Computed values

WPt2 (space group Immm) (at 4 GPa) was studied in DFT-HSE06, where its V/N equals 14.8 Å³/atom.
Within DFT-r2SCAN, Ca2HgO3 (space group #166) is found to have a V/N of 15.9 Å³/atom.
Within DFT-r2SCAN, TaVSn (space group #74) is found to have a V/N of 17.4 Å³/atom.
CrCo2In (space group I4/mmm) was studied in DFT-r2SCAN, where its V/N equals 13.1 Å³/atom.
CaZnSi2N4 (space group I-4) was studied in WC, where its V/N equals 11.3 Å³/atom.
Within r2SCAN+SOC, NbAl (space group #12) is found to have a V/N of 16.7 Å³/atom.
Within rVV10, Hf2NbSe2Te4 (space group #156) (under uniaxial strain of +1.5% in the [11-20] direction) is found to have a V/N of 28.4 Å³/atom.
Within HSE12s, Si2S3O (space group #5) (biaxially strained by +3% in the (010) plane) is found to have a V/N of 21.7 Å³/atom.